First-principles data

1. ZrO2/SiO2 gate stack on Si(001), O atom (bonded to 1 Si at 1.60 Å and 1 Zr at 1.97 Å with an angle of 144°; 0.4 Å into the amorphous SiO2 from the SiO2/ZrO2 interface nearest the channel's lower face) in a stack: r²SCAN ΔSCF on HSE06 geometries (remark: atoms' shifts narrowly missed their lab check; one small model of the interface) O 1s CLS (ref. mean BE inside a-SiO2 on the upper channel surface) -1.47 eV
2. HfZrO4 (Pc), F on O's site next to a vacancy of O, polar orthorhombic phase, Hf and Zr in alternate (001) planes, charge +1, on the O site with 2 Hf at 2.12 to 2.24 Å and 2 Zr at 2.15 to 2.26 Å and the O site with 2 Hf at 2.04 to 2.13 Å and 1 Zr at 2.17 Å, atom: O with 2 Hf at 2.11 to 2.15 Å and 2 Zr at 2.18 to 2.23 Å, 2.7 Å from the defect: PBEsol ΔSCF on r²SCAN geometries (remark: such values missed their lab check) O 1s BE shift referenced to the same crystallographic site in the pristine host 0.37 eV, O 1s core-level binding energy shift relative to the average over O sites in the perfect crystal 0.59 eV
3. anatase TiO2 (I41/amd, #141), magnesium incorporated on the titanium sublattice adjacent to hydrogen at an interstitial site, charge -1, atom: O with 2 Ti at 1.86 Å and 1 Mg at 2.10 Å, 2.1 Å from the defect: PBEsol ΔSCF on r²SCAN geometries (remark: such values missed their lab check) EB(O 1s) − EB(O 1s, perfect crystal) -0.34 eV
4. amorphous InGaZnO4, O atom (of a hydroxyl; neighbours Ga at 1.96 Å (which has 4 O), Zn at 2.03 Å (4 O), In at 2.48 Å (5 O); H at 0.983 Å; 0.98 Å from the defect) at interstitial H (charge -1; as a hydroxyl; nearest metals Zn at 2.3 Å, Ga at 2.4 Å, Zn at 2.6 Å, Ga at 2.7 Å and Zn at 2.7 Å): r²SCAN ΔSCF (remark: a learned potential made the glass; the structure isn't a minimum in HSE06; it may ionize in a larger cell; metals trap two of the electrons, and in HSE06 such forms are almost never as stable as charge +1; includes a lasting rearrangement of the glass; without the cell's charged background, about 0.2 eV higher per unit of positive charge) EB(O 1s) − ⟨EB(O 1s, defect-free film)⟩ 1.59 eV
5. α-cristobalite SiO2(101) slab with single (Q3) silanols at a coverage of 4.9 nm⁻², O atom (in C2H6InO3; bonded to C and O) of the adsorbed product of the step O-InMe2* + O3 → O-InMe(CH2-OOOH)* (earlier: InMe3 binds at O-H and loses Me as CH4), adsorption density 0.61 nm⁻²: r²SCAN ΔSCF on r²SCAN+rVV10 geometries (remark: not checked against measurements; the product may have lower forms) O 1s binding energy shift relative to O bonded to O in gas-phase O3 -2.59 eV, initial-state contribution to the O 1s core-level shift relative to O bonded to O in gas-phase O3 -0.92 eV, ΔBE_final-state(O 1s) relative to O bonded to O in O3(g) -1.67 eV
6. amorphous In-Ga-Zn oxide (In:Ga:Zn = 2:2:1), O atom (neighbours Zn at 1.89 Å (which has 4 O), In at 2.05 Å (6 O), In at 2.12 Å (6 O)), defect-free, quenched sample 3: HSE06 ΔSCF on r²SCAN geometries (remark: not checked against measurements; a learned potential made the glass) EB(O 1s) − ⟨EB(O 1s, defect-free film)⟩ -0.87 eV
7. amorphous In-Zn mixed oxide with a molar In-to-Zn ratio of 5:1, O atom (neighbours In at 2.15 Å (which has 5 O), In at 2.19 Å (5 O), In at 2.23 Å (5 O), In at 2.62 Å (5 O); 1.94 Å from the defect) at an O vacancy (charge 0; the missing O was bonded to 4 In; nearest metals In at 2.0 Å, In at 2.1 Å, In at 2.3 Å, In at 2.4 Å and In at 3.5 Å): r²SCAN ΔSCF (remark: not checked against measurements; a learned potential made the glass; it may ionize in a larger cell) EB(O 1s) − ⟨EB(O 1s, defect-free film)⟩ 0.18 eV
8. amorphous InGaZnO_x (In/Ga/Zn molar ratio 5/1/3), O atom (neighbours Zn at 1.92 Å (which has 4 O), Ga at 1.94 Å (5 O), In at 2.19 Å (5 O), In at 2.35 Å (6 O); 3.21 Å from the defect) at an O vacancy (charge +2; the missing O was bonded to 1 Ga and 2 Zn; nearest metals Zn at 2.4 Å, Ga at 2.5 Å, Zn at 2.7 Å, Zn at 3.0 Å and Zn at 3.4 Å): HSE06 ΔSCF on r²SCAN geometries (remark: not checked against measurements; a learned potential made the glass; includes a lasting rearrangement of the glass; without the cell's charged background, about 0.2 eV higher per unit of positive charge) EB(O 1s) − ⟨EB(O 1s, defect-free film)⟩ 0.26 eV
9. bare Co(0001) slab, O atom (bonded to C, and to Co of the surface; one of 3 alike) of intact adsorbed Mo(CO)6, adsorption density 1.19 nm⁻²: r²SCAN ΔSCF on r²SCAN+rVV10 geometries (remark: not checked against measurements; at best metastable, as a reacted form is lower) shift in oxygen 1s binding energy, referred to the vacuum level by adding the adsorbate-free surface's work function, from that of oxygen bonded to carbon in molybdenum hexacarbonyl vapor -3.99 eV, initial-state part of the O 1s shift (relative to O bonded to C in gaseous hexacarbonylmolybdenum, after adding the adsorbate-free surface's work function) -0.82 eV, final-state (screening) part of the O 1s shift (relative to O bonded to C in gaseous hexacarbonylmolybdenum, after adding the adsorbate-free surface's work function) -3.17 eV
10. amorphous In-Ga-Zn oxide (In:Ga:Zn = 1:3:2), O atom (neighbours Ga at 1.90 Å (which has 5 O), Ga at 1.94 Å (4 O), Zn at 2.18 Å (4 O), In at 2.25 Å (5 O); 1.91 Å from the defect) at an O vacancy (charge +2; the missing O was bonded to 3 Ga; nearest metals Ga at 1.9 Å, Ga at 1.9 Å, Ga at 2.4 Å, Zn at 2.7 Å and Zn at 3.1 Å): LAK ΔSCF on r²SCAN geometries (remark: not checked against measurements; a learned potential made the glass; without the cell's charged background, about 0.2 eV higher per unit of positive charge) EB(O 1s) − ⟨EB(O 1s, defect-free film)⟩ 0.76 eV
11. amorphous HfO2 on amorphous SiO2, O atom (bonded to 1 H at 0.97 Å and 3 Hf at 2.15 to 2.33 Å; bonded to the added H; 4.4 Å into the amorphous HfO2 from the interface) at interstitial H (charge +1; 4.6 Å into the amorphous HfO2 from the interface) in a stack: r²SCAN ΔSCF on HSE06 geometries (remark: atoms' shifts narrowly missed their lab check; one small model of the interface) ΔEB(O 1s) referenced to the average line position inside the a-HfO2 layer without the defect 2.05 eV
12. bare Ru(0001) slab, O atom (bonded to C, and to Ru of the surface) of intact adsorbed acetic acid, adsorption density 0.99 nm⁻²: r²SCAN ΔSCF on r²SCAN+rVV10 geometries (remark: not checked against measurements) O 1s core-level shift (CLS) from O bound to C in gas-phase AcOH after conversion to the vacuum scale by adding the adsorbate-free surface's work function -0.87 eV, ΔBE_initial(O 1s) vs. O bonded to C in AcOH(g), with Φ of the adsorbate-free surface added 2.23 eV, O 1s final-state shift (screening part only) vs. C-bonded O in AcOH(g), after adding the adsorbate-free surface work function -3.10 eV
13. SiO2 on Si(110), O atom (bonded to 2 Si at 1.64 to 1.66 Å with an angle of 130°; 2.5 Å from the defect's centre; 0.9 Å into the amorphous SiO2 from the interface) at interstitial H (charge +1; 1.2 Å into the Si from the interface) in a stack: HSE06 ΔSCF (remark: atoms' shifts narrowly missed their lab check; one small model of the interface; includes a wider rearrangement of the stack) ΔEB(O 1s) relative to the same atom in the defect-free system 0.98 eV
14. Mo(110), with half a layer of O in threefold hollows (2×1), O atom (bonded to C, and to 2 Mo of the surface) of intact adsorbed acetylacetone (enol), coverage 0.89 per nm²: PBEsol ΔSCF on r²SCAN+rVV10 geometries (remark: not checked against measurements; at best metastable, as a reacted form is lower) core-level O 1s binding-energy shift (relative to O bonded to C in gaseous Hacac, after adding the adsorbate-free surface's work function) 0.00 eV
15. amorphous InGaZnO_x (In/Ga/Zn molar ratio 4/2/3), O atom (neighbours Zn at 2.09 Å (which has 3 O), In at 2.12 Å (5 O), In at 2.15 Å (6 O), In at 2.20 Å (6 O); 2.58 Å from the defect) at an O vacancy holding one H (charge +1; as H on metal; the missing O was bonded to 1 In, 1 Ga and 2 Zn; nearest metals Zn at 1.8 Å, Zn at 2.1 Å, In at 2.5 Å, Ga at 2.9 Å and Zn at 3.4 Å): HSE06 ΔSCF on r²SCAN geometries (remark: not checked against measurements; a learned potential made the glass; without the cell's charged background, about 0.2 eV higher per unit of positive charge) EB(O 1s) − ⟨EB(O 1s, defect-free film)⟩ 0.15 eV
16. amorphous In-Zn mixed oxide with a molar In-to-Zn ratio of 1:3, O atom (of a hydroxyl; neighbours Zn at 1.95 Å (which has 4 O), In at 2.21 Å (6 O), In at 2.21 Å (5 O); H at 1.060 Å; 1.06 Å from the defect) at interstitial H (charge -1; as a hydroxyl; nearest metals Zn at 2.2 Å, In at 2.4 Å, Zn at 2.5 Å, In at 2.6 Å and Zn at 2.6 Å): LAK ΔSCF on r²SCAN geometries (remark: a learned potential made the glass; it may ionize in a larger cell; metals trap two of the electrons, and in HSE06 such forms are almost never as stable as charge +1; includes a lasting rearrangement of the glass; without the cell's charged background, about 0.2 eV higher per unit of positive charge) EB(O 1s) − ⟨EB(O 1s, defect-free film)⟩ 0.60 eV
17. TiN(001)/a-ZrO2/TiN(001) (+5.2 O/nm²), added O atom (bonded to 2 Ti at 1.99 to 2.00 Å and 2 Zr at 2.20 to 2.67 Å; 1.9 Å into the amorphous ZrO2 from the electrode's outer plane) at interstitial O (1.9 Å into the amorphous ZrO2 from the electrode's outer plane) in a stack: r²SCAN ΔSCF (remark: atoms' shifts narrowly missed their lab check; one small model of the interface; includes a wider rearrangement of the stack; the shift's zero is unsure by a few tenths of an eV) O 1s BE shift (reference: mean peak position in defect-free amorphous ZrO2, 3–5.5 Å from the metal) -0.36 eV
18. amorphous In-Ga-Zn oxide (In:Ga:Zn = 3:1:2), O atom (of those within 4 Å) whose 1s level changes most at an O vacancy holding one H (charge +1): HSE06 ΔSCF on r²SCAN geometries (remark: not checked against measurements; a learned potential made the glass; without the cell's charged background, about 0.2 eV higher per unit of positive charge; some sites aren't minima in HSE06; some sites include a lasting rearrangement of the glass) ΔEB(O 1s) relative to the O average in the defect-free film (mean of 19 sites) -0.03 eV, lowest O 1s core-level shift among 19 sites, relative to the mean O 1s binding energy of the defect-free film -0.87 eV, highest O 1s core-level shift among 19 sites, relative to the mean O 1s binding energy of the defect-free film 0.75 eV
19. NH2/NH-terminated a-Si3N4 (4.3 NH2 nm⁻², 4.3 NH nm⁻²), O atom (bonded to N and Si of the surface) of adsorbed atomic O, adsorption density 0.86 nm⁻²: HSE06 ΔSCF on r²SCAN+rVV10 geometries (remark: not checked against measurements; one small patch, and a learned potential made the glass; the surface is metastable, as it has a lower form; a bond of the surface opens; less sure, as electrons probably drifted into a level that the hole pulls down) O 1s BE shift from O with 2 bonded H neighbors in H2O vapor -4.01 eV
20. amorphous Al2O3 on (-201) β-Ga2O3, O atom (bonded to 4 Ga at 1.88 to 2.08 Å; 6.0 Å into the β-Ga2O3 from the interface) in a stack: PBEsol ΔSCF on HSE06 geometries (remark: atoms' shifts narrowly missed their lab check; one small model of the interface; the glass has partly ordered) O 1s core-level shift relative to the mean binding energy inside the β-Ga2O3 0.26 eV, initial-state part of the O 1s shift (relative to the mean line inside the β-Ga2O3) 0.27 eV, final-state (screening) part of the O 1s shift (relative to the mean line inside the β-Ga2O3) -0.01 eV
21. alpha-Al2O3 (R-3c, #167), interstitial aluminum, charge +1, atom: O with 5 Al at 1.93 to 2.20 Å, 1.9 Å from the defect: HSE06 ΔSCF on r²SCAN geometries (remark: such values missed their lab check) EB(O 1s) − EB(O 1s, perfect crystal) 0.84 eV
22. HfO2 (amorphous, 6.7 surface OH per nm²), O atom (bonded to C and Si, and to Hf of the surface; one of 2 alike) of intact adsorbed Si(OEt)4, adsorption density 0.84 nm⁻²: HSE06 ΔSCF on r²SCAN+rVV10 geometries (remark: not checked against measurements; one small patch, and a learned potential made the glass; a bond of the surface opens) O 1s core-level shift relative to O bonded to C and Si in gas-phase TEOS -0.26 eV
23. amorphous InGaZnO_x (In/Ga/Zn molar ratio 5/1/6), O atom (of a hydroxyl; neighbours Zn at 2.10 Å (which has 4 O), In at 2.28 Å (5 O), In at 2.36 Å (6 O); H at 0.998 Å; 1.0 Å from the defect) at interstitial H (charge +1; as a hydroxyl; nearest metals Zn at 2.5 Å, In at 2.6 Å, In at 2.7 Å, In at 3.1 Å and Ga at 3.2 Å): r²SCAN ΔSCF (remark: a learned potential made the glass; without the cell's charged background, about 0.2 eV higher per unit of positive charge) EB(O 1s) − ⟨EB(O 1s, defect-free film)⟩ 1.15 eV
24. clean Ge(100)-p(2×2) with buckled dimers, O atom (in C5MoO5; bonded to C; one of 5 alike) of reacted Mo(CO)6 (split into C5MoO5 (on Ge) and CO (on Ge)), adsorption density 0.78 nm⁻²: HSE06 ΔSCF on r²SCAN+rVV10 geometries (remark: not checked against measurements; other products may be lower; less sure, as electrons probably drifted into a level that the hole pulls down) core-level O 1s binding-energy shift (relative to O bonded to C in gaseous hexacarbonylmolybdenum) -1.93 eV